Simulation summary

r2SCAN gives an O atom (bonded to 2 In and 1 Ga; 3.76 Å from the defect) at an O vacancy holding one H (charge +1; as H on metal; the missing O was bonded to 2 Ga and 1 Zn; nearest metals Ga at 1.8 Å, Ga at 2.1 Å, Zn at 2.7 Å, In at 3.6 Å and In at 3.9 Å) in low-density a-InGaZnO4 (ρ = 5.24 g/cm³) (remark: such values missed their lab check; a learned potential made the glass) a ¹⁷O quadrupole coupling C_Q (eQV_zz/h) of 5.70 MHz and a quadrupolar asymmetry parameter η_Q of 0.46.